First-principles data

According to MS1, Cs2CdS2 in Ibam has an average electron effective mass of 0.33 mₑ.
At the DFT (LDA) level, Cr3WSb8 in P422 (-2.4% biaxial strain in the (110) plane) shows a total magnetic moment per atom of 0.60 μB/atom.
According to DFT-r2SCAN, Y2Si in R-3m has a mass per unit volume of 3.775 g/cm3, an average nearest-neighbour interatomic distance of 2.844 Å, a cell length a of 4.122 Å, a lattice constant c of 18.46 Å and a mean distance d_avg of the 6 nearest atoms from the Si site of 2.844 Å.
According to DFT-r2SCAN, Ba2CdTeO6 in R-3, No. 148 ((0001)-plane biaxial strain: +1.2%) has a cell volume per atom of 14.9 Å³ per atom.
According to DFT-r2SCAN, B4PAsSb2 in R3m, No. 160 has an average electron effective mass of 0.33 mₑ.
According to DFT-r2SCAN, TiRuNiZn in Pmmm, No. 47 has a cell volume per atom of 13.0 Å³ per atom.
At the r2SCAN+SOC level, Mn3Co in Pm-3m, No. 221 (remark: doubtful) shows a theoretical band-gap energy of 0.00 eV.
According to vdW-DF3-opt1, Cu7Si in Fm-3m, No. 225 (remark: doubtful: the k-mesh, or the interpolation on it, may be too coarse) has a density of states N(E) averaged over approximately EF ± 0.2 eV of 0.273 states/eV per atom.